Simulation summary

* Sr3LuB3O9 [No. 36]: HSE06 volume 12.7 Å³/atom
* Mg4In2N [I41/amd]: r2SCAN volume 18.1 Å³/atom